{"compound": "C interstitial at the asymmetric Σ17 (1 -5 5)/(-7 -1 1) grain boundary in bcc Mo (misorientation 61.9°)", "system": "position 14 in the MLIP stability order of 64 sites (most stable = 1), coverage of 0.71 solute atoms per nm²", "method": "DFT-r2SCAN", "remark": "not checked against measurements", "ΔE_seg (reference: solute at its most stable site in bulk Mo, negative = favourable) [eV]": -1.59}